Calculated properties

[HSE06 on r²SCAN geometries] a-InGaZnO4 obtained at a quenching rate of 270 K ps⁻¹, Zn atom (bonded to 6 O; 3.65 Å from the defect) at interstitial H (charge -1; as H on metal; nearest metals Zn at 1.7 Å, In at 1.9 Å, Zn at 2.6 Å, Ga at 2.8 Å and Ga at 3.0 Å) (remark: such values missed their lab check; a learned potential made the glass; usually not the lowest form at this charge): ⁶⁷Zn quadrupolar coupling constant C_Q = -23.9 MHz